Calculated properties

crystal; symmetry; case; method; result
Br2 Cl1 Ge3 I6 Rb3; Cm, no. 8; under biaxial strain of +0.75% in the (001) plane; PBEsol; "longest Br–X distance (X = first-shell neighbor) 2.551 Å; strain component in the direction normal to (001) -0.871 %"
As1 Br1 V1; Cmmm, no. 65; -; PBEsol; longest Br–X distance (X = first-shell neighbor) 2.613 Å
Na4AgF3Br2; Immm; -; PBEsol; longest Br–X distance (X = first-shell neighbor) 3.025 Å
orthorhombic cesium lead tribromide; -; under biaxial strain of -2.4% in the (001) plane; PBEsol; "longest Br–X distance (X = first-shell neighbor) 3.188 Å; strain component in the direction normal to (001) 2.206 %"
CsGeI2Br; Pmmm; +2% uniaxial strain along [100]; PBE; "longest Br–X distance (X = first-shell neighbor) 2.760 Å; mean transverse strain ε_trans -0.336 %"
Bi1 Br2 Cr1 S2; Pmm2, no. 25; [010] axis strained uniaxially by +1.2%; rev-vdW-DF2; "longest Br–X distance (X = first-shell neighbor) 2.911 Å; mean transverse strain ε_trans -0.589 %"
Br1 Mo1 Te4; P1̄, no. 2; under 1 GPa pressure; r²SCAN+D3(BJ); "longest Br–X distance (X = first-shell neighbor) 3.165 Å; change in cell volume -3.861 %"
Br1 Cl1 Cs2; C2/m, no. 12; under biaxial strain of +0.8% in the (001) plane; PBE; "longest Br–X distance (X = first-shell neighbor) 3.693 Å; strain component in the direction normal to (001) -0.641 %"
niobium(IV) bromide (NbBr₄); C2/m, no. 12; under biaxial strain of +4.5% in the (100) plane; r²SCAN+D3(BJ); "longest Br–X distance (X = first-shell neighbor) 2.739 Å; strain component in the direction normal to (100) -4.678 %"
Br5 Cl1 Ru2; Amm2, no. 38; [100] axis strained uniaxially by -0.5%; PBE+D3(BJ); "longest Br–X distance (X = first-shell neighbor) 2.499 Å; mean transverse strain ε_trans 0.119 %"
Br1 Cl4 Li5; Immm, no. 71; under biaxial strain of +1.2% in the (010) plane; PBEsol; "longest Br–X distance (X = first-shell neighbor) 2.696 Å; strain component in the direction normal to (010) -0.779 %"
Br1 Cl3 Li4; C2/m, no. 12; under biaxial strain of +1.5% in the (001) plane; PBEsol; "longest Br–X distance (X = first-shell neighbor) 2.681 Å; strain component in the direction normal to (001) -0.904 %"
SnBr4; P21/c; at 2 GPa; r²SCAN+D3(BJ); "longest Br–X distance (X = first-shell neighbor) 2.450 Å; change in cell volume -14.35 %"
Br3 Cs2 I3 Nb2; Amm2, no. 38; under biaxial strain of -1% in the (001) plane; LDA; "longest Br–X distance (X = first-shell neighbor) 2.738 Å; strain component in the direction normal to (001) 1.032 %"